DFT results

crystal & space group & case & method & remark & result \\
\hline
Zr2AlN & P63/mmc & +2% biaxial strain in the (0001) plane, other dimensions held & DFT-PBE & - & average nearest-neighbour interatomic distance 2.477 Å; shortest N nearest-neighbour distance 2.295 Å; longest center-to-vertex distance in the N coordination polyhedron 2.295 Å \\
Zr$_{2}$HfO$_{6}$ & P$\bar{3}$m1, No. 164 & - & optB86b-vdW+U & - & computed VBM–CBM gap 3.47 eV \\
Ru$_{2}$LaKO$_{6}$ & P4/mmm, No. 123 & under biaxial strain of -3% in the (100) plane & DFT-PBE & - & DOS near E$_{F}$ (about ±0.2 eV) 0.549 states/eV per atom; highest spin magnetic moment among all atomic sites 0.001 μ_B \\
ordered In$_{0.5}$Ga$_{0.5}$P$_{0.5}$Sb$_{0.5}$ & Pmm2, No. 25 & under biaxial strain of -1.2% in the (100) plane & vdW-DF-cx & - & elastic strain energy 2.892 meV/atom; mean in-plane stress (negative in compression) -1.421 GPa \\
L12 FeNi$_{3}$ & - & - & revPBE & doubtful: it includes the strain energy of another functional's geometry & formation enthalpy -0.10 eV per atom \\
SnZnO$_{3}$ & C2/m, No. 12 & +2.25% [100]/[010] shear strain & rigid-ion Morse (force field) & - & elastic strain energy 1.331 meV/atom; σ$_{shear}$ 1.557 GPa \\
LaK$_{3}$Br$_{6}$ & Fm$\bar{3}$m, No. 225 & - & DFT-PBEsol & - & computed smallest valence-to-conduction band gap at the same k-point 3.766 eV \\
ScInAl2N4 & P3m1 & -2.25% biaxial strain in the (11-20) plane & rSCAN & - & computed smallest valence-to-conduction band gap at the same k-point 2.196 eV \\
Hf$_{2}$ZrBa$_{3}$O$_{9}$ & P4/mmm, No. 123 & +3% uniaxial strain parallel to [001] & DFT (LDA) & - & electron band mass 0.48 mₑ \\
In$_{7}$Au$_{4}$Sb & Amm2, No. 38 & - & DFT-PBEsol & - & longest center-to-vertex distance in the Sb coordination polyhedron 2.855 Å \\
LaPtZnGa & R3m & - & DFT-PBEsol & - & density 9.312 g/cm3; average nearest-neighbour interatomic distance 2.686 Å; unit cell dimension a 4.425 Å; lattice parameter c 14.80 Å; average distance from the La site to its 11 nearest neighbors 3.164 Å \\
Ag$_{3}$LaSi$_{2}$ & P6/mmm, No. 191 & - & rSCAN & doubtful: it includes the strain energy of another functional's geometry & formation enthalpy -0.09 eV per atom \\
Cs2MnSe2 & Ibam & on the lattice of Cs2MnTe2 & DFT (LDA) & doubtful & hole eff. mass (directional harmonic avg.) 1.126 mₑ \\
Ag3Sb & Pmm2 & - & DFT-r2SCAN & - & DOS near E$_{F}$ (about ±0.2 eV) 0.285 states/eV per atom; mean Fermi velocity ⟨v$_{F}$⟩ 9.478 10⁵ m/s \\
1T-GeSe$_{2}$ & - & at the lattice parameters of SnSe$_{2}$ & DFT-PBE & doubtful & DOS near E$_{F}$ (about ±0.2 eV) 0.294 states/eV per atom \\
ordered GeS$_{1.5}$Se$_{0.5}$ & Imm2, No. 44 & - & MACE-MPA-0 (machine-learned potential) & - & average volume per atom 20.7 A^3/atom \\
α-B & R-3m & +0.75% uniaxial strain along [1-100] & DFT-r2SCAN & without LO-TO splitting & highest Γ-point phonon frequency 1190 1/cm \\
As2O5 & Fdd2 & -1.2% biaxial strain in the (100) plane & DFT-PBEsol & - & longest center-to-vertex distance in the As coordination polyhedron 1.778 Å; ε$_{⊥}$ (normal to the (100) plane) 0.950 % \\
ordered In$_{0.6}$Al$_{0.2}$Ga$_{0.2}$As & Cm, No. 8 & +0.5% uniaxial strain parallel to [010] & HSE06@PBE & - & computed VBM–CBM gap 0.84 eV \\
ordered Sc$_{0.75}$Al$_{0.25}$N & R$\bar{3}$m, No. 166 & under biaxial strain of +0.75% in the (10$\bar{1}$0) plane & DFT-PBEsol & - & average volume per atom 10.6 A^3/atom \\
NbRuN$_{2}$ & I4$_{1}$/amd, No. 141 & - & DFT-PBEsol & - & DOS near E$_{F}$ (about ±0.2 eV) 0.630 states/eV per atom \\
Sb$_{2}$SeTe$_{2}$ & - & 2D slab, +0.75% in-plane biaxial strain & DFT-PBE & - & hole eff. mass (directional harmonic avg.) 0.583 mₑ \\
BiCu$_{3}$S$_{3}$ & P2$_{1}$2$_{1}$2$_{1}$, No. 19 & under biaxial strain of -2.4% in the (100) plane & PET-OMAD-S+D3(BJ) (machine-learned potential) & - & elastic strain energy 5.965 meV/atom; mean in-plane stress (negative in compression) -2.471 GPa \\
AlGa$_{2}$ScO$_{6}$ & Cm, No. 8 & - & DFT-PBEsol & doubtful & hole eff. mass (directional harmonic avg.) 3.362 mₑ \\